Simulation summary

With r2SCAN+rVV10, we obtain for MgPdZn2 (I4/mmm) a formation energy from the elements of -0.43 eV/atom.

Calculations on Sr2Pd (No. 62) with r2SCAN+rVV10 yield a formation energy from the elements of -0.39 eV/atom.

With r2SCAN+rVV10, we obtain for Sr3InP3 (No. 62) a formation energy from the elements of -1.17 eV/atom.

Calculations on SrAs2O6 (No. 162) with DFT-PBEsol yield a formation energy from the elements of -1.87 eV/atom.

Calculations on Ag2GaAlTe4 (No. 82) with DFT-r2SCAN yield a formation energy from the elements of -0.39 eV/atom.

With DFT-r2SCAN, we obtain for NiRhB (No. 12) a formation energy from the elements of -0.27 eV/atom.

With DFT-r2SCAN, we obtain for tetragonal spinel CoMn2O4 a formation energy from the elements of -1.86 eV/atom.

With DFT-r2SCAN, we obtain for NaIrIn5 (P4/mmm) a formation energy from the elements of -0.24 eV/atom.

Calculations on NaLaTa2O7 (No. 119) with DFT-HSE06 yield a formation energy from the elements of -3.03 eV/atom.

Calculations on Hf2RhAu3 (No. 99) with DFT-r2SCAN yield a formation energy from the elements of -0.71 eV/atom.

Calculations on BiNiO3 (P21/c) with r2SCAN+rVV10 yield a formation energy from the elements of -1.22 eV/atom.

With DFT-r2SCAN, we obtain for YZr4O9 (No. 1) a formation energy from the elements of -3.64 eV/atom.

Calculations on ScFeAl (No. 38) (NM calculation) with DFT-r2SCAN yield a formation energy from the elements of -0.15 eV/atom.

With DFT-r2SCAN, we obtain for Nb2AlC MAX phase a formation energy from the elements of -0.60 eV/atom.

Calculations on CaFe2O4-type CaGa2O4 with DFT-r2SCAN yield a formation energy from the elements of -2.45 eV/atom.

Calculations on CdSn3Ta2O9 (No. 8) with DFT-r2SCAN yield a formation energy from the elements of -2.12 eV/atom.